DFT results

Compound & Space group & observed & Theory & Bulk modulus B [GPa] \\
\hline
Ag$_2$HgSnS$_2$Te$_2$ & C2 & - & MACE-MPA-0 (machine-learned potential) & 36 \\
Ba$_2$OPo & P4/nmm & - & DFT-LDA & 46 \\
GaAl$_2$N$_3$ & Cmc2$_1$ & - & PET-OMAD-S (machine-learned potential) & 191 \\
TiCoAl$_2$ & P4/mmm & - & GGA-PBEsol & 141 \\
Ti2PdN & R3m & - & GGA-PBEsol & 202 \\
K5PS & P4/mmm & - & SOGGA & 19 \\
YAgAl & P-6m2 & - & GGA-PBEsol & 81 \\
fluorite CaF$_2$ & - & bulk modulus = 86 GPa (fluorite, equation of state) & r2SCAN meta-GGA & 91 \\
LuTaS$_4$ & C2/c & - & SevenNet-0 (machine-learned potential) & 56 \\
Ir2RhZn & Pmm2 & - & PET-OMat-S (machine-learned potential) & 234 \\
CsAlBiH & P3m1 & - & GGA-PBEsol & 24 \\
MgSiO3 post-perovskite & Cmcm & bulk modulus = 248 GPa (post-perovskite, zero-pressure value from equation-of-state fit to high-pressure data, laser-heated diamond anvil cell) & r2SCAN meta-GGA & 227 \\
SnHfO3 & R3m & - & PET-OMAD-S+D3(BJ) (machine-learned potential) & 129 \\
Mo$_4$S$_3$SeTe$_4$ & P3m1 & - & rVV10 & 45 \\
TiSb$_2$O$_6$F$_2$ & P-3 & - & SevenNet-l3i5+D3(BJ) (machine-learned potential) & 28 \\
Nb$_5$TiCN$_5$ & P3m1 & - & GGA-PBEsol & 316 \\